First-principles data

With PET-OMat-S (machine-learned potential), we obtain for Fe2CoNiB2 (space group Fmm2) a volume of 8.8 Å³/atom. Calculations on the (110) surface of pyrite-type ZnSe2 (space group Pa-3) (6.6 Å film) with PBE0@PBE yield a calculated band gap of 2.40 eV.